Formula, Case, Theory, Remark, "Base-10 logarithm of the rate constant (s⁻¹) at 100 °C, with the adsorbed state as the initial state", "Base-10 logarithm of the rate constant (s⁻¹) at 200 °C, with the adsorbed state as the initial state", "Base-10 logarithm of the rate constant (s⁻¹) at 300 °C, with the adsorbed state as the initial state", "Base-10 logarithm of the rate constant (s⁻¹) at 400 °C, with the adsorbed state as the initial state"
"Si(100)-(2×1):NH2,H with one NH2 and one H per dimer and the NH2 groups aligned along one side of the row", "reaction N-H* + Hf(NEtMe)4 → N-Hf(NEtMe)3* + HNEtMe (first ligand exchange), 1.18 nm² cell", transition-state theory on r2SCAN+rVV10, this method missed its lab check on barriers; crowded by its periodic images, 8.8, 9.6, 10.1, 10.5